DFT results

compound  symmetry  case  functional  remark  result
CaHgMo2O8  I-4  -  HSE06  -  calculated least direct gap 3.36 eV; calculated band gap with spin-orbit coupling 3.24 eV
K2CuCrF6  Fm-3m  -  HSE06  -  calculated band gap 3.09 eV
CuCdAlTe3  Cm  point defect Be_Al  the study of a defect (r²SCAN+rVV10, against HSE06's band edges)  -  defect's formation energy in mid-gap, under the growth that favours it -0.18 eV
CoNi4Cu11  R3m  (0001) surface, slab: large  r2SCAN  -  adsorption energy of H by r2SCAN -0.43 eV; adsorption energy of S by r2SCAN -1.39 eV; adsorption energy of H less that of S by r2SCAN 0.97 eV
PaAl3  Pm-3m  (100) surface  r2SCAN  -  surface energy 1.58 J/m²
(001) Bi23MoAs8Te24 surface  P1  -  r²SCAN+rVV10  -  surface energy 0.30 J/m²
Mg3BeTe4  I-42m  -  r2SCAN  -  formation energy -0.88 eV per atom
SrY9Ga2S8  P2/m  -  PBEsol  -  formation energy -1.84 eV per atom
Ag20Bi3TcOF31  Cm  -  r2SCAN  the magnetic order is undecided  largest atomic moment 1.57 μB; magnetisation 0.04 T; lead of parallel spins over the best other order 0.0 meV per magnetic atom
(010) BaTa2Se4 surface  Pbcm  -  r2SCAN  -  surface energy 0.64 J/m²
BiMg2FeO6  R3  -  HSE06  -  largest atomic moment 4.00 μB; magnetisation 0.00 T; lead of parallel spins over the best other order -11 meV per magnetic atom
(111) Zr2Ge3 surface  Pmmn  -  r2SCAN  -  work function 4.19 eV
Li3InV2O8  C2/m  -  r2SCAN  -  bulk modulus 81 GPa
CsScO2  P4/nmm  -  r2SCAN  -  volume 19.4 Å³ per atom
Cu3S2  P-421m  -  r2SCAN  -  bulk modulus 101 GPa
Ba2PdH4  Pnma  -  a fit to the RPA's screening (on r²SCAN's bands)  -  inverse range of the screening 1.22 Å⁻¹
Mo3Au2N2  P63/mmc  -  r2SCAN  -  volume 12.9 Å³ per atom
Ta3Sb5O16  P-1  -  r2SCAN  -  formation energy -2.19 eV per atom
K2MgP2S6  P21/c  point defect Cl_S  the study of a defect in HSE06 (with r²SCAN+rVV10's lattice and size correction)  -  dopant donor level below the conduction-band bottom, by HSE06 2.51 eV; defect's acceptor level by HSE06, above the valence-band top 1.71 eV; defect's deepest level by HSE06, from the nearer band edge 1.71 eV
Zr4Mn3Fe2Ni2Ru  Amm2  -  r2SCAN  -  formation energy -0.24 eV per atom
Hf4Nb4TlSi8Sb4Te4  Cmmm  -  r2SCAN  -  volume 21.6 Å³ per atom
Ba3ZnOs2O9  P-3m1  -  HSE06  -  calculated band gap 2.45 eV
Ba7Ca8SnO16  Pmn21  compare: mixture  LDA against the same mixture relaxed again  -  energy in LDA above the mixture of its competing phases 79 meV per atom
(0001) Cd4(BH4)I7 surface  P3m1  -  r²SCAN+rVV10  -  surface energy 0.10 J/m²
(001) CsPa3O2N4 surface  P4/mmm  -  r²SCAN+rVV10  may be polar  surface energy 1.14 J/m²
Ba3Ni2PtO9  Pnma  -  r²SCAN+U  -  shear modulus 36 GPa; Young's modulus 94 GPa
Ba3Ge4Se  I4/mcm  -  r²SCAN+rVV10  -  volume 30.8 Å³ per atom
(010) ScHfZrAl surface  Pmmm  -  r2SCAN  -  surface energy 1.67 J/m²
W24N47F  C2  -  r²SCANh  -  calculated band gap with spin-orbit coupling 0.98 eV; density 5.81 g/cm³; energy above competing phases 223 meV/atom
(100) AgIrTe4 surface  P2/m  -  r2SCAN  on (100), next to Te  barrier to splitting gaseous H2 in r2SCAN 0.66 eV; energy of H2's fragments side by side in r2SCAN 0.32 eV; transition-state energy for splitting H2 in r2SCAN 0.66 eV
Ag2TiTeO6  R3  -  r2SCAN  no self-trapped carrier was found  electron self-trapping energy 0.00 eV
Sr3TaO6  P21/c  -  r2SCAN  -  flatness of the equilibrium shape 1.09; share of the equilibrium shape on its main form of face 35 %; mean surface energy of the equilibrium shape 0.58 J/m²